DFT results

Compound, System, Functional, Remark, Highest harmonic wavenumber of H [cm-1], Bader charge of H [e]
amorphous tin zinc oxide (Sn:Zn = 1:2 in atomic ratio) with interstitial hydrogen, "net charge -1, H bridging three Zn atoms at 1.61, 1.91 and 1.91 Å, minimum H–O separation 2.47 Å", r²SCAN, a learned potential made the glass; this method's wavenumbers just missed their lab check, 1665, -0.44
H_O (one H on an O site) in amorphous In-Sn-Zn oxide with In:Sn:Zn = 4:1:1, "charge state +1, H bonded to Sn (1.82 Å) and In (2.15 Å), closest O 2.74 Å away from H", r²SCAN, a learned potential made the glass; this method's wavenumbers just missed their lab check, 1469, -0.44
O vacancy capturing one H in amorphous In-Ti-O (In:Ti = 5:1), "H bound to a pair of Ti atoms at distances of 1.85 and 1.91 Å, q = -1, no O closer to H than the one at 2.33 Å", r²SCAN, a learned potential made the glass; this method's wavenumbers just missed their lab check, 1557, -0.58
H_O (one H on an O site) in amorphous In-W-Zn oxide with In:W:Zn = 3:1:2, "charge state -1, H bonded to Zn (1.72 Å) and In (1.89 Å), closest O 2.60 Å away from H", r²SCAN, a learned potential made the glass; this method's wavenumbers just missed their lab check, 1250, -0.43